Calculated properties

DFT (r2SCAN) predicts that Ba2FePtN (#123) (under 4 GPa) has a magnetization M of 0.00 μB/atom.

vdW-DF gives C8H10N14O4 (#2) (+2% biaxial (001) strain at constant perpendicular cell length) a calculated bandgap of 2.16 eV.